With r²SCAN, we obtain for MoHg2O4 in C2/c, #15 a mass per unit volume of 6.65 g/cm^3, an energy relative to competing phases of 21 meV per atom and an atomisation energy per atom of 3.92 eV/atom.